DFT results

formula; space group; functional; result
Ag3 Ca1; R-3m, No. 166; r²SCAN; "elastic stiffness C11 99.1 GPa; elastic stiffness C12 52.6 GPa; elastic stiffness C13 50.0 GPa; elastic stiffness C33 117 GPa; elastic stiffness C44 21.1 GPa; elastic stiffness C14 4.8 GPa"
Fr2Cu3NiF10; P-1; r2SCAN+U; "E above hull 0.0 meV/atom; mass density 5.79 g cm⁻³; formation energy per atom including spin-orbit coupling -2.240 eV/atom"
C8H8Br4; P21/c, No. 14; r2SCAN+rVV10; "me* (12° from a*) 2.5 m₀; b-axis electron effective mass 10 m₀; electron m* at 12° relative to the c axis 10 m₀"
TiP2; Pnma; r²SCAN; "imaginary part of the interband dielectric function at 3 eV 25; imaginary part of the interband dielectric function at 5 eV 18"
Ra2H2S; P-3m1; r2SCAN+rVV10; "number of electrons in occupied 1s states per H atom 1.7; centroid of the occupied H 1s PDOS (E_VBM = 0) -0.81 eV; number of electrons in occupied 3p states per S atom 5.5; centroid of the occupied S 3p PDOS (E_VBM = 0) -0.65 eV"
Na16Ba6N; Im-3m; r²SCAN; bulk modulus K 9 GPa
Ir1 Na1 P2 Ru1; I-4m2, No. 119; r²SCAN; atomic volume 15.7 Å³ per atom
Cu1 H1 S1; P21, No. 4; r2SCAN+rVV10; "average Bader charge of Cu 0.47 e; average Bader charge of H 0.02 e; average Bader charge of S -0.49 e"